Calculated properties

## tetragonal ZnPdPtTi (I$\bar{4}$m2)
PBEsol results
density of states within about 0.2 eV of the Fermi energy: 0.622 states/eV per atom
avg. Fermi velocity v$_F$: 1.714 10⁵ m/s
Voigt–Reuss–Hill shear modulus: 71.98 GPa
polycrystalline Young's modulus (Hill): 192.6 GPa
C$_{11}$: 241.9 GPa
C$_{12}$: 182.8 GPa

## hexagonal CuNiBa (P$\bar{6}$m2), cell parameters taken from BaNiZn
PBEsol results
density of states within about 0.2 eV of the Fermi energy: 0.681 states/eV per atom
avg. Fermi velocity v$_F$: 3.619 10⁵ m/s
max. atomic spin moment m$_s$: 0.000 μB
directionally averaged bare plasma frequency: 3.527 eV
ħω_p,ab: 3.893 eV
unscreened plasma frequency along c: 2.650 eV

## hexagonal W$_2$N (P6$_3$/mmc), +1.6% equibiaxial strain in (0001), other strain components zero
BLYP results
density of states within about 0.2 eV of the Fermi energy: 0.750 states/eV per atom
elastic strain energy: 14.48 meV/atom
⟨σ$_∥$⟩ (tension positive): 10.98 GPa

## CaAl4 (I4/mmm)
WC results
density of states within about 0.2 eV of the Fermi energy: 0.308 states/eV per atom

## B2 AlCo, applied [110]–[001] shear of +3.6%
GW (G0W0 from PBEsol) results
density of states within about 0.2 eV of the Fermi energy: 0.418 states/eV per atom
avg. Fermi velocity v$_F$: 2.538 10⁵ m/s

## HfZr2N (Immm)
LAK results
density of states within about 0.2 eV of the Fermi energy: 0.415 states/eV per atom
avg. Fermi velocity v$_F$: 4.429 10⁵ m/s

## tetragonal Zn$_3$La$_2$Ba (P4/mmm)
r2SCAN results
density of states within about 0.2 eV of the Fermi energy: 0.791 states/eV per atom
directionally averaged bare plasma frequency: 3.793 eV
ħω_p,ab: 3.901 eV
unscreened plasma frequency along c: 3.567 eV
direction-averaged ρλ: 19.36 10⁻¹⁶ Ω m²
product of resistivity and electron mean free path in the ab plane: 17.32 10⁻¹⁶ Ω m²

## tetragonal SnCuRh$_2$ (P4/mmm)
r2SCAN-L results
density of states within about 0.2 eV of the Fermi energy: 0.652 states/eV per atom
avg. Fermi velocity v$_F$: 2.679 10⁵ m/s

## orthorhombic AlPd$_2$Mg$_2$ (Immm), uniaxial strain ∥ [001]: +1%
TASK results
density of states within about 0.2 eV of the Fermi energy: 0.338 states/eV per atom

## NbRuMo2 (F-43m)
r2SCAN results
density of states within about 0.2 eV of the Fermi energy: 0.896 states/eV per atom
directionally averaged bare plasma frequency: 5.103 eV
direction-averaged ρλ: 8.690 10⁻¹⁶ Ω m²

## cubic AlCuNiTi (F$\bar{4}$3m), ε$_{biax}$ = +1% in the (001) plane
SCAN+rVV10 results
density of states within about 0.2 eV of the Fermi energy: 0.482 states/eV per atom
avg. Fermi velocity v$_F$: 3.402 10⁵ m/s
elastic strain energy: 1.494 meV/atom
⟨σ$_∥$⟩ (tension positive): 1.938 GPa

## rhombohedral Al$_2$N (R$\bar{3}$m)
HISS results
density of states within about 0.2 eV of the Fermi energy: 0.134 states/eV per atom

## MgTaGe (P4/nmm)
r2SCAN+SOC results
density of states within about 0.2 eV of the Fermi energy: 0.369 states/eV per atom

## tetragonal Al$_2$IrV (P4/mmm)
r2SCAN results
density of states within about 0.2 eV of the Fermi energy: 0.693 states/eV per atom
avg. Fermi velocity v$_F$: 3.965 10⁵ m/s
directionally averaged bare plasma frequency: 4.994 eV
ħω_p,ab: 5.686 eV
unscreened plasma frequency along c: 3.186 eV
direction-averaged ρλ: 10.09 10⁻¹⁶ Ω m²

## cubic CdAu$_2$Ce (Fm$\bar{3}$m)
PBEsol results
density of states within about 0.2 eV of the Fermi energy: 2.002 states/eV per atom
avg. Fermi velocity v$_F$: 2.058 10⁵ m/s
DOS spin polarization near E$_F$: 42.38 %

## cubic AlFe$_3$ (Fm$\bar{3}$m), ε$_{biax}$ = +1.2% in the (111) plane
LDA results
density of states within about 0.2 eV of the Fermi energy: 0.984 states/eV per atom
avg. Fermi velocity v$_F$: 2.349 10⁵ m/s
DOS spin polarization near E$_F$: -53.86 %
max. atomic spin moment m$_s$: 2.441 μB
measured: unstrained AlFe3 (D03, Fm-3m): ordered moment = 2.14 μB (for Fe, the other Fe site, not Fe1)